{"compound": "InAgAt₄", "space_group": "#82", "method": "r²SCAN", "remark": "without LO-TO splitting", "highest zone-center phonon frequency [cm⁻¹]": 152}
{"compound": "Au₂SrBaP₂", "space_group": "#164", "method": "vdW-DF2", "remark": "without LO-TO splitting", "highest zone-center phonon frequency [cm⁻¹]": 153}
{"compound": "Se", "space_group": "P3221", "method": "PET-OMat-S+D3(BJ) (machine-learned potential)", "remark": "doubtful: it relaxed to a cell whose proportions differ from the given one's by over 8%; without LO-TO splitting", "highest zone-center phonon frequency [cm⁻¹]": 267, "experiment": "Se (trigonal, P3121): highest zone-centre phonon 237 cm⁻¹ (A1 Raman)"}
{"compound": "C₃BrN", "space_group": "#11", "method": "PBEsol+D3", "remark": "without LO-TO splitting", "highest zone-center phonon frequency [cm⁻¹]": 2266}
{"compound": "ZnNiPdCa₂", "space_group": "#44", "system": "+1.5% biaxial strain in the (001) plane", "method": "PET-OMat-S (machine-learned potential)", "remark": "without LO-TO splitting", "highest zone-center phonon frequency [cm⁻¹]": 201}
{"compound": "GaTi₂N", "space_group": "#160", "method": "GGA-PBEsol", "remark": "without LO-TO splitting", "highest zone-center phonon frequency [cm⁻¹]": 616}
{"compound": "PtCdF₆", "space_group": "#148", "method": "r²SCAN", "remark": "without LO-TO splitting", "highest zone-center phonon frequency [cm⁻¹]": 613}
{"compound": "AlIn₃As₄", "space_group": "#215", "method": "GGA-PBEsol", "remark": "without LO-TO splitting", "highest zone-center phonon frequency [cm⁻¹]": 326}
{"compound": "Hf₃Se", "space_group": "#63", "method": "r²SCAN", "remark": "without LO-TO splitting", "highest zone-center phonon frequency [cm⁻¹]": 208}
{"compound": "CuNb", "space_group": "#123", "method": "HSE06", "remark": "without LO-TO splitting", "highest zone-center phonon frequency [cm⁻¹]": 230}
{"compound": "Bi₂Sc₃S", "space_group": "#71", "method": "PET-OMAD-S (machine-learned potential)", "remark": "without LO-TO splitting", "highest zone-center phonon frequency [cm⁻¹]": 292}
{"compound": "Cu₂Cs₂Cl₂IBr", "space_group": "#38", "system": "+4.5% uniaxial strain along [001]", "method": "r²SCAN", "remark": "without LO-TO splitting", "highest zone-center phonon frequency [cm⁻¹]": 241}
{"compound": "Heusler Co₂FeGe", "system": "+2.4% uniaxial strain along [110]", "method": "HSE06", "remark": "without LO-TO splitting", "highest zone-center phonon frequency [cm⁻¹]": 257}
{"compound": "TiSi2-type Al₂Ru", "system": "at 8 GPa", "method": "GGA-PBEsol", "remark": "without LO-TO splitting", "highest zone-center phonon frequency [cm⁻¹]": 497}
{"compound": "InCuAgSc", "space_group": "#216", "system": "+2% biaxial strain in the (001) plane", "method": "HSE06", "remark": "without LO-TO splitting", "highest zone-center phonon frequency [cm⁻¹]": 216}
{"compound": "Au₄W", "space_group": "#166", "method": "HSE06", "remark": "without LO-TO splitting", "highest zone-center phonon frequency [cm⁻¹]": 163}